DFT results

Compound  Symmetry  Case  Functional  Remark  Result  measured
Cd$_2$HgS$_3$  Imm2  under biaxial strain of -1.5% in the (001) plane  MACE-MPA-0+D3(BJ) (machine-learned potential)  -  strain energy E$_s$ 1.071 meV atom⁻¹; average in-plane stress (σ$_{xx}$ + σ$_{yy}$)/2 (tensile > 0) -0.461 GPa  -
SnS$_2$  -  2D sheet, uniaxial strain of +1.6% parallel to the shortest primitive vector, no Poisson relaxation  PET-OMat-S (machine-learned potential)  -  strain energy E$_s$ 2.021 meV atom⁻¹; in-plane uniaxial stress (+ tensile, − compressive) 1.014 N/m  -
RuSe2  Pnnm  -  GW (G₀W₀@PBE)  -  theoretical band gap 0.6 eV  RuSe2 (pyrite, Pa-3): optical gap = 1.0 eV (polycrystal)
NaCl-type SnSb  -  -  DFT-PBEsol  without LO-TO splitting  top zone-centre optical mode 87 cm⁻¹  -